Computed values

Calculations on KAsH2 (space group P21/m) with r²SCAN yield a formation energy from the elements of -0.30 eV per atom.
With r2SCAN+rVV10, we obtain for ZrSF (space group #59) a formation energy from the elements of -2.65 eV per atom.